DFT results

The (100) surface plane of IrLaO₃ in Pnma was studied in r2SCAN, where its γ_surf equals 1.60 J m⁻².
chalcopyrite CuInS2 in I-42d was studied in r2SCAN, where its D_calc equals 4.75 g/cc, its energy above the lowest-energy combination of other phases equals -42 meV atom⁻¹ and its crystal binding energy relative to isolated atoms equals 3.69 eV per atom. In the lab, CuInS2 (I-42d) shows a density of 4.74 g/cm³ (roquesite, chalcopyrite type, from X-ray cell).
Within r2SCAN, Sc₂AgTe₄ in R-3m is found to have a net spin moment of 0.00 μB/atom.
Within r2SCAN, NiMg₂H₄ in C2/c is found to have a shear modulus μ of 41 GPa and an elastic modulus of 99 GPa.
Within r2SCAN, Ti4Nb3Pt5B15 in P3m1 is found to have a heat of formation of -0.76 eV per atom.
The (100) surface of Hf3TiGe7TcF32 in Cm was studied in r²SCAN+rVV10 (remark: may be polar), where its γ_surf equals 0.21 J m⁻².
InHgCuTe₃ in Cm was studied in r²SCAN+rVV10, where its computed electronic band gap equals 0.00 eV.
Within HSE06+D3, N₈O₁₆IF₄₈P₇ in Pm (without spin polarization) is found to have a computed electronic band gap of 3.51 eV.
Within r2SCAN, AlHgPd₂ in P4/mmm is found to have a K_0 of 137 GPa.
Within r²SCAN+rVV10, the (2-1-12) surface plane of InBiTeO₆ in P312 is found to have a γ_surf of 1.04 J m⁻².
Within r²SCAN+rVV10, ZrY₂O₄F₂ in P-3m1 is found to have a K_0 of 173 GPa.
The (010) surface of Cs3YRu4Si2P2 in Cmcm (another cut) was studied in r²SCAN+rVV10, where its γ_surf equals 0.13 J m⁻².
Within r²SCAN+rVV10, Sr23MoSi7PO8 in Pm is found to have a computed electronic band gap of 0.33 eV.
Hf₄C₃O in Pm-3m was studied in PBEsol, where its net spin moment equals 0.00 μB/atom.
The (10-12) surface plane of Pt₂Re in P6₃/mmc was studied in r2SCAN, where its work function Φ equals 4.75 eV.
BiPt₆₃ in Fm-3m was studied in r2SCAN, where its K_0 equals 258 GPa.
AlAsO₄ in P-42₁m was studied in r2SCAN, where its net spin moment equals 0.00 μB/atom.
The (111) surface plane of Zr₃Y₄O₁₂ in P-1 was studied in r2SCAN, where its ionization potential (IP) equals 6.34 eV.
Within PBEsol, the (0001) surface plane of TiTl₂F₆ in P-3m1 is found to have an ionization potential (IP) of 7.39 eV.
Within HSE06+D3, InSBr in R3m is found to have a computed electronic band gap of 2.29 eV.
The (001) surface plane of SrZrP₂O₈ in P-1 was studied in r2SCAN, where its γ_surf equals 0.61 J m⁻².
Within r²SCAN+rVV10, PtPbI₆ in P-31c is found to have a net spin moment of 0.00 μB/atom.
The (01-1) surface plane of Be₄Sr₃BaF₁₆ in P1 was studied in r2SCAN, where its γ_surf equals 0.42 J m⁻².
The (310) surface plane of InZn₄Mg₁₁S₁₆ in I4/mmm was studied in r2SCAN, where its γ_surf equals 0.53 J m⁻².